DFT results

| crystal | symmetry | theory | net magnetic moment μ [Bohr magnetons per atom] |
|---|---|---|---|
| CuMn2LiAs2 | P-4m2 | r2SCAN | 0.00 |
| manganese trifluoride | P6/m | HSE06 | 1.00 |